Computed values

Ti3Mo4 in I4/mmm (at 5 GPa) was studied in DFT (PBEsol), where its volume equals 15.2 Å³ per atom. Within r2SCAN+rVV10, Ba2CuSi2O7 in P-421m (at 6 GPa) is found to have a net magnetic moment of 0.08 μB per atom. Li14P2N6O3 in P-3 (-1.2% biaxial strain in the (0001) plane) was studied in DFT (PBEsol), where its volume equals 8.6 Å³ per atom. Within hybrid DFT (HSE06), CsBiSe2 in R3m is found to have a volume of 34.2 Å³ per atom. W3MoO12 in I4mm (-2% biaxial strain in the (110) plane) was studied in DFT (PBEsol) (remark: doubtful), where its hole mass (harmonic mean over directions) equals 1.640 m_e. Within DFT (r2SCAN), Mg3La3Pt2Pd in P-62m is found to have a volume of 23.6 Å³ per atom. Al4Co5 in I4/mmm was studied in MACE-MPA-0 (machine-learned potential) (remark: without LO-TO splitting), where its highest zone-center phonon frequency equals 399 cm⁻¹. LiCd2GaS4 in I-4 (+3% biaxial strain in the (001) plane) was studied in hybrid DFT (HSE06), where its calculated smallest direct gap equals 2.793 eV, its hole mass (harmonic mean over directions) equals 0.566 m_e, its energy relative to the unstrained cell equals 7.482 meV/atom and its mean in-plane stress, positive in tension equals 1.743 GPa. Within GFN1-xTB (tight binding), In3Ga2P4As in I-4m2 (at 1.5 GPa) is found to have a volume of 24.2 Å³ per atom. Within HSE06@PBE, ZnAl2SnN4 in Pm (+2% biaxial strain in the (001) plane, other dimensions held) is found to have a calculated smallest direct gap of 2.021 eV. Within LDA (VWN)+SOC, B1 niobium monocarbide is found to have a density of states within about 0.2 eV of the Fermi level of 0.372 states/eV per atom and a mean Fermi velocity of 7.984 10⁵ m/s. Au2GaSn2 in Cmc21 (+2.4% uniaxial strain along [010]) was studied in DFT (r2SCAN), where its density of states within about 0.2 eV of the Fermi level equals 0.244 states/eV per atom, its energy relative to the unstrained cell equals 2.953 meV/atom and its uniaxial stress, positive in tension equals 1.615 GPa. B2 VRu in Pm-3m (started as P4/mmm) was studied in MS2, where its density of states within about 0.2 eV of the Fermi level equals 1.560 states/eV per atom and its mean Fermi velocity equals 3.229 10⁵ m/s. Within PET-OMat-S+D3(BJ) (machine-learned potential), Rb2Sb2TeSe3 in P1 is found to have a formation energy of -0.62 eV per atom. Within DFT (r2SCAN), ScHfPd4Si2 in Amm2 is found to have a volume of 15.8 Å³ per atom. CoFe6 in R-3m was studied in DFT (PBEsol), where its lattice constant a equals 2.405 Å, its lattice constant c equals 41.27 Å, its density equals 9.495 g/cm³ and its mean distance to the nearest neighbour equals 2.396 Å.